Calculated properties

Formula	Space group	Functional	Volume [Å³/atom]
In2BiSbTe4	C2/m	PET-MAD-S 1.6 (machine-learned potential)	33.2